Tl4TiO4 [I41/a, No. 88] was studied in r2SCAN, where its cell volume per atom equals 25.0 Å3/atom.
GaAl2AsS3 [Pmm2] was studied in r2SCAN+rVV10, where its calculated Kane energy E_P of the lowest direct interband transition equals 0.14 eV.
Within r2SCAN, BaAg3Sb2 [C2/m, No. 12] is found to have a ΔE_f of -0.40 eV per atom.
rock salt lanthanum monophosphide [Fm-3m, No. 225] (temperature: 300) was studied in scattering in proportion to the density of states in r2SCAN with spin-orbit coupling, where its S (undoped, T = 300 K, τ⁻¹ ∝ DOS) equals -138 uV/K.